DFT results

Calculations on YHfAu4 (P4/mmm) with PBEsol yield a density of states within about 0.2 eV of the Fermi energy of 0.308 states/eV per atom, a direction-averaged Drude plasma frequency of 3.832 eV, an ab-plane unscreened plasma frequency of 4.396 eV, an unscreened plasma frequency along c of 2.323 eV, a mean ρ_0 × λ over crystal directions of 21.63 10⁻¹⁶ Ω m² and a basal-plane ρλ of 16.41 10⁻¹⁶ Ω m².

Calculations on PbSi9 (Imm2) with PBEsol yield a Debye characteristic temperature from elastic data of 442.5 K.